First-principles data

Calculations on the reaction TiCpCl3* + H* → TiCl3* + CpH* on Al-terminated Al3Ti(110) with harmonic transition-state theory on RPBE//rev-vdW-DF2 (remark: the path may rise further; only an estimate, as no saddle converged) yield a lg(k_rev/s⁻¹) at 300 °C, site-normalised, unit coverages of 10.5. With r2SCAN + T-matrix and Boltzmann transport, we obtain for an antimony-for-gallium substitution (Sb_Ga) in indium gallium zinc oxide (ZnInGaO4) in R3m (ordered host, 1×10²⁰ defects per cm³ in charge state +2, excluding free-carrier scattering) (remark: this method missed its lab check on dopants that give free carriers; the defect's scattering is probably a little low; the real, disordered material conducts heat much less well) a mean phonon scattering rate at 0.5 THz due solely to defect-induced IFC changes of 0.0084 ns⁻¹, a mean phonon scattering rate at 1 THz due solely to defect-induced IFC changes of 0.12 ns⁻¹, a mean phonon scattering rate at 1.5 THz due solely to defect-induced IFC changes of 0.61 ns⁻¹, a mean phonon scattering rate at 2 THz due solely to defect-induced IFC changes of 2.0 ns⁻¹, a mean phonon scattering rate at 3 THz due solely to defect-induced IFC changes of 34 ns⁻¹ and a mean phonon scattering rate at 4 THz due solely to defect-induced IFC changes of 38 ns⁻¹.